First-principles data

Compound; Space group; Case; Theory; Remark; Result; measured
ScO; R-3m; Ta substituting for Sc (6-fold site), 12.5% Ta; r²SCAN0+SOC; doubtful; "theoretical largest gap near E_F 0.881 eV; theoretical gap between the highest occupied and lowest unoccupied levels 0.881 eV"; -
HfSn4SSe9; -; Al on the Sn site (site 2 of 4) in a sheet, 12.5% Al; DFT-HSE06; -; "theoretical largest gap near E_F 0.641 eV; theoretical gap between the highest occupied and lowest unoccupied levels 0.000 eV"; -
Al2O3; Pm; -; r²SCAN+rVV10; -; "theoretical largest gap near E_F 5.179 eV; theoretical gap between the highest occupied and lowest unoccupied levels 5.179 eV"; Al2O3 (phase not stated): band gap = 8.7 eV (approximate value)
GaAlSb2; C222, no. 21; neutral Ga-on-Al antisite defect (site 2 of 2), 24-atom cell; r²SCAN+D4; -; "theoretical largest gap near E_F 0.914 eV; theoretical gap between the highest occupied and lowest unoccupied levels 0.914 eV"; -
K2Cr2O7; C2/c, no. 15; neutral Cr vacancy, 44-atom cell; DFT-r2SCAN; -; "theoretical largest gap near E_F 1.643 eV; theoretical gap between the highest occupied and lowest unoccupied levels 1.643 eV"; -
CdHgTe2; P21/c, no. 14; neutral Hg-on-Cd antisite defect, 32-atom cell; GW (G0W0 from r²SCAN); -; "theoretical largest gap near E_F 1.281 eV; theoretical gap between the highest occupied and lowest unoccupied levels 1.281 eV"; -
GaAl2Sb3; P2, no. 3; -; DFT-HSE06; -; "theoretical largest gap near E_F 1.296 eV; theoretical gap between the highest occupied and lowest unoccupied levels 1.296 eV"; -
In3GaAs3Sb; P1, no. 1; neutral As self-interstitial, 32-atom cell; HISS; -; "theoretical largest gap near E_F 0.465 eV; theoretical gap between the highest occupied and lowest unoccupied levels 0.465 eV; M_tot per cell 1 μB; max. atomic spin moment m_s 0.233 μB"; -